Simulation summary

Calculations on BaMg10Au2 (#69) with r2SCAN yield an elastic constant (C11) of 70.1 GPa, an elastic constant (C12) of 30.7 GPa, an elastic constant (C13) of 24.8 GPa, an elastic constant (C22) of 72.7 GPa, an elastic constant (C23) of 36.2 GPa and an elastic constant (C33) of 59.6 GPa.

With r2SCAN+U+rVV10, we obtain for Fe4(C2O4)(PO4)2·2H2O (P21/c) a net magnetic moment of 0.00 μB/atom.

Calculations on RbAgFe2Cl8 (#12) with r2SCAN+U+rVV10 yield an energy above hull of 24 meV/atom and a density of 2.88 g/cm³.

With r2SCAN+rVV10 shifted to the HSE06 gap, we obtain for CsTbS2 (#166) (remark: 4f levels left out) an onset of direct absorption at 1 per μm of 3.59 eV, a calculated onset above band gap of 0.60 eV, an onset of direct absorption at 10 per μm of 3.74 eV, a direct absorption at 589 nm of 0.00 per μm and an efficiency of an ideal solar cell 0.5 μm thick by direct absorption of 0.7 %.

Calculations on Cs2Na2BaF7 (#12) with r2SCAN yield a states at the Fermi level of 0.45 per eV per atom.

Calculations on Mg2NiPd (#123) with r2SCAN (remark: metallic, and in good metals electrons carry most of the heat) yield a bulk over shear modulus of 2.35, a longitudinal sound speed of 5.16 km/s, a transverse sound speed of 2.69 km/s, a mean sound speed of 3.01 km/s, a Debye temperature of 365 K and a minimum lattice thermal conductivity of 0.98 W/(m K).

Calculations on C14H15O22S4Sc3 (#2) with r2SCAN+rVV10 shifted to the HSE06 gap yield an onset of direct absorption at 1 per μm of 4.69 eV, a calculated onset above band gap of 0.10 eV, an onset of direct absorption at 10 per μm of 4.82 eV, a direct absorption at 589 nm of 0.00 per μm and an efficiency of an ideal solar cell 0.5 μm thick by direct absorption of 0.0 %.

Calculations on SrNi4Zn8 (I4/mmm) with r2SCAN (remark: metallic, and in good metals electrons carry most of the heat) yield a bulk over shear modulus of 2.88, a longitudinal sound speed of 4.55 km/s, a transverse sound speed of 2.22 km/s, a mean sound speed of 2.49 km/s, a Debye temperature of 306 K and a minimum lattice thermal conductivity of 0.85 W/(m K).

Calculations on Cs2AgF6 (#139) with HSE06 yield a calculated least direct gap of 2.00 eV.

Calculations on LiIn2CrF6 (#225) with r2SCAN+U shifted to the HSE06 gap yield an onset of direct absorption at 10 per μm of 4.57 eV, a direct absorption at 589 nm of 0.00 per μm and an efficiency of an ideal solar cell 0.5 μm thick by direct absorption of 1.0 %.

With r2SCAN, we obtain for ScHf2B6 (#191) a volume of 9.9 Å³/atom.

With r2SCAN, we obtain for Y3IrAl3SnSi (#174) a states at Fermi level with spin-orbit coupling of 0.25 per eV per atom.

Calculations on CoSI (C2/m) with r2SCAN+rVV10 yield a nearest neighbours (Co–S) of 2.18 Å and a nearest neighbours (Co–I) of 2.63 Å.

Calculations on SrFeF5 (#15) with r2SCAN+U yield a gap slope with pressure of -2.6 meV/GPa, a calculated gap slope with log volume of 0.17 eV, a calculated least direct gap slope with log volume of 0.17 eV, a log moment slope with log volume of 0.02 and a hydrostatic bulk modulus of 66.7 GPa.

Calculations on Mg14NiMnO16 (#47) with r2SCAN+U yield a volume of 9.4 Å³/atom.

Calculations on NiRuSb6 (#12) with r2SCAN yield a mean Bader charge (Ni) of -0.26 e, a mean Bader charge (Ru) of -0.50 e and a mean Bader charge (Sb) of 0.13 e.